First-principles data

At the r²SCAN level, the (021) face of orthorhombic Al5O3N3 (space group Pmm2, orthorhombic) (remark: may be polar) shows a surface energy of 2.31 J/m2.
According to r²SCAN, CrRu3 (space group P63/mmc) has a B0 of 243 GPa.